Computed values

Q: What does DFT-LDA give for an isolated sheet of HfSeTe (space group P3m1) (1 layer)?
A: The work function is 5.03 eV.

Task: estimate the PBE0@PBE result for the MgZnO2(001) surface (space group I4_1/amd) (6.4 Å film).
Answer: ionization energy 6.24 eV

Task: estimate the DFT (PBE) result for the (10-10) surface of wurtzite GaSb (space group P63mc) (3.8 Å film).
Answer: ionization energy 4.93 eV
In experiments on GaSb (F-43m), the ionisation energy is 4.71 eV (photothreshold).

Task: estimate the DFT (r2SCAN) result for an isolated sheet of Ti2N2ClBr (remark: doubtful).
Answer: ionization energy 6.53 eV

Q: What does HSE06@PBE give for HfSnGe2O8 (space group C222)?
A: The calculated band gap is 3.50 eV.

Task: estimate the AM05 result for BiSbI6 (space group R-3) (remark: doubtful: it includes the strain energy of another functional's geometry).
Answer: energy of formation -0.72 eV/atom

Task: estimate the optB88-vdW result for an isolated sheet of tetragonal SnO (3 layers).
Answer: electron affinity 3.43 eV
In experiments on SnO (P4/nmm), the electron affinity is 3.8 eV (printed film about 4 nm thick, UPS).

Q: What does DFT (PBEsol) give for the SnGeO4(001) surface (space group I4_1/a) (10.7 Å film)?
A: The surface energy is 0.67 J/m2.

Q: What does DFT (r2SCAN) give for Mg_Ga (site 1 of 6) in Ga6N3P2As (space group P3m1) (16.7% Mg)?
A: The lattice constant a is 3.482 Å, the lattice constant c is 18.39 Å, the mean distance from the doped site to its 4 nearest neighbours is 2.461 Å and the change in volume per atom is 0.842 %.

Task: estimate the DFT-LDA result for the FeCl2(100) surface (space group P4_2/mnm) (8.9 Å film) (remark: not the ground state).
Answer: work function 5.68 eV

Task: estimate the DFT (PBEsol) result for the layered alpha-LiAlO2(11-20) surface (9.8 Å film).
Answer: surface energy 2.20 J/m2

Q: What does r2SCAN+D3(BJ) give for GeSSe (space group P3m1)?
A: The mean electron mass is 0.38 m_e.